Simulation summary

elementary step CCH2CHCCCHCHC* + * → CCHCHCCCHCHC* + H* on Ir(100) / harmonic transition-state theory on RPBE//rev-vdW-DF2 / base-10 logarithm of the forward reaction rate constant in s⁻¹ at 200 °C 5.1 / base-10 logarithm of the forward reaction rate constant in s⁻¹ at 300 °C 6.5 / base-10 logarithm of the forward reaction rate constant in s⁻¹ at 400 °C 7.5 / log10 of the backward rate constant in site⁻¹ s⁻¹ at 300 °C and unit coverages 4.5
elementary step (CH3)3CNH2* → CH3C(CH2)(CH3)NH2* + H* on CH2CHCHCH2-covered Ru(0001) with 2.0 preadsorbed CH2CHCHCH2 per nm², lateral cell area: 1.02 nm² / harmonic transition-state theory on optB88-vdW//rev-vdW-DF2 (remark: the same calculation in rev-vdW-DF2 missed its lab check on clean surfaces' barriers; may be too fast, as any rise to the separated fragments isn't counted) / base-10 logarithm of the forward reaction rate constant in s⁻¹ at 200 °C 4.2 / base-10 logarithm of the forward reaction rate constant in s⁻¹ at 300 °C 5.6 / base-10 logarithm of the forward reaction rate constant in s⁻¹ at 400 °C 6.7